First-principles data

Compound & Symmetry & System & Functional & Result \\
\hline
TaW4Ru3 & P4/mmm & - & DFT-r2SCAN & formation energy 0.09 eV/atom \\
SnTiTe & P3m1 & - & DFT-PBE & average volume per atom 25.1 Å3/atom \\
B2NP & P-6m2 & - & DFT (LDA) & hole effective mass (harmonic mean over directions) 0.096 m_e; VRH shear modulus G 49.93 GPa; Young's modulus (Voigt–Reuss–Hill average) 128.1 GPa; single-crystal elastic constant C11 476.8 GPa; single-crystal elastic constant C12 240.4 GPa \\
Al4PAs3 & Pmm2 & -2.4% equibiaxial strain in (001) & DFT-PBEsol & average volume per atom 21.8 Å3/atom \\